Calculations on the aqueous cleavage of the Si-Si bond of SiH2(OH)-SiH(SiH3)2 (a cluster model of silicon) by water (3 further explicit waters, in pure water, an alternative to the lowest path found, associative path) with r²SCAN-D4/SMD//B3LYP-D4 (remark: this method missed its lab check) yield an overall free-energy barrier ΔG‡ (25 °C, largest climb from the reactants or any earlier minimum) of 78.2 kJ/mol.
With LAK on r²SCAN geometries, we obtain for an In atom (neighbours O at 2.10, 2.14, 2.17, 2.19, 2.22 and 2.46 Å; nearest metal In at 3.15 Å; 2.83 Å from the defect) at interstitial H (charge +1; as a hydroxyl; nearest metals Ga at 2.5 Å, Ga at 2.6 Å, In at 2.7 Å, In at 2.8 Å and In at 2.9 Å) in amorphous indium gallium oxide with an atomic In:Ga ratio of 2:1 (remark: such values missed their lab check, which had only other elements; a learned potential made the glass; the sign means little, as η is near 1) a C_Q(¹¹⁵In) of 199 MHz and a quadrupole asymmetry parameter η of 0.96.
Calculations on the V_C–N complex in TaC (tantalum(IV) carbide) [Fm-3m] (N coordinated by 6 Ta) with DFT (r2SCAN) (remark: rough, from a coarse k-mesh) yield a relaxation volume of -0.6 Å³.
Calculations on the intrinsic stacking fault on (111) in BN [F-43m] (under 3% tensile strain along the plane's normal, counting the work against that constant stress, repeated every 49 Å) with HSE06 on r²SCAN geometries (remark: not checked against measurements; a shift away from the gap comes only from the repetition) yield a theoretical bandgap narrowing of -0.002 eV, a valence-band offset relative to the perfect crystal (positive when the edge is higher) of 0.034 eV and an E_CBM − E_CBM(perfect crystal) of 0.036 eV.
With r²SCAN+rVV10, we obtain for an isolated slab with 2 metal-atom layers built from bulk P21/c ZrO2 in the (010) orientation (bare surfaces) (remark: not checked against measurements; it may have no barrier to the lower form; only metastable) an effective CN in cation plane 1, counted from the surface of higher vacuum energy of 5.0 and an effective CN in cation plane 2, counted from the surface of higher vacuum energy of 4.8.
Calculations on the reaction Al* + TiCl4(g) → [1 Ti in Al's place, with 1 Cl adsorbed]* + AlCl3(g) at a top Al atom (originally bonded to 3 O) on bare α-Al2O3(0001) (1.37 nm² cell) with ωB97M-V//r²SCAN+rVV10 (remark: not checked against measurements) yield a conversion energy ΔE_conv of -0.87 eV.
With r²SCAN on r²SCAN+rVV10 geometries, we obtain for a (111) slab in vacuum with 3 cation layers cut from bulk rhombohedral HfO2 (space group R3) (orientation given for a 5.1 × 5.1 × 5.1 Å bulk cell, uncapped, face labels follow the film's initial, as-cut polarization) (remark: not checked against measurements; the film left that phase as it relaxed, and what it became depends on the search) a surface excess energy per unit area relative to the parent crystal, averaged over both sides of 1.134 J m⁻², an energy difference E − E_m (m: bulk monoclinic P21/c phase) of 723.2 meV per cation and an E_vac(P+ face) − E_vac(P− face) of 0.00 eV.
With RPBE//rev-vdW-DF2, we obtain for the surface reaction Si3H8* + Br* → SiH3SiH2SiH2* + HBr* on the Si-terminated (112) surface of tetragonal WSi2 (remark: not checked against measurements) a Δ_rE for separately adsorbed species of 0.65 eV.
Calculations on the polar Pca2₁ phase of HfO2 with 6.25 cat.% Al and compensating vacancies on 1.56% of O sites, the Al filling adjacent cation planes perpendicular to b in turn (Hf30Al2O63 supercell, zero stress) with hybrid DFT (HSE06) (remark: not checked against measurements) yield a Hill-averaged bulk modulus of 183 GPa and an arithmetic mean of the Voigt and Reuss shear moduli of 96 GPa.
Calculations on the aqueous cleavage of the B-O bond of B(OH)2-OH by H2O2 (keeping its O-O bond) (3 further explicit waters, etchant at 1 mol/L, associative path) with LC-ωPBE-D3(BJ)/SMD//B3LYP-D4 (remark: this method missed its lab check; in ωB97M-V/SMD it lies below a neighboring minimum, so is no barrier from that side) yield a G_rel of the B–O bond-forming, H-transfer transition state TS1 (25 °C, zero at separated reactants) of 59.8 kJ/mol and a TS2 free energy referenced to the free reactants (H-transfer step, T = 25 °C) of 52.5 kJ/mol.
With LAK on r²SCAN geometries, we obtain for an In atom (neighbours O at 2.12, 2.12, 2.22, 2.23 and 2.41 Å; H at 1.78 Å; nearest metal Ga at 3.33 Å; 1.78 Å from the defect) at an O vacancy holding two H (charge 0; as two H on metals; the missing O was bonded to 3 In; nearest metals In at 2.0 Å, In at 2.2 Å, In at 2.3 Å, Ga at 3.0 Å and Zn at 3.1 Å) in amorphous InGaZnO_x (In/Ga/Zn molar ratio 4/2/3) (remark: such values missed their lab check, which had only other elements; a learned potential made the glass) a C_Q(¹¹⁵In) of 277 MHz and a quadrupole asymmetry parameter η of 0.85.
Calculations on the point defect Ru_{Zr} in rocksalt zirconium(III) nitride with DFT-PBEsol (remark: not checked against measurements) yield a ΔE_f at a hydrostatic volume change ΔV/V_0 = -1.5% of -105 meV, a ΔE_f at a hydrostatic volume change ΔV/V_0 = +1.5% of 99 meV, an E_f(ε) − E_f(0) for biaxial strain ε = -2% in the (001) plane of -260 meV, an E_f(ε) − E_f(0) for biaxial strain ε = +2% in the (001) plane of 185 meV, a strain-induced shift in formation energy, uniaxial stress along [100], ε = -1% of -51 meV and a strain-induced shift in formation energy, uniaxial stress along [100], ε = +1% of 41 meV.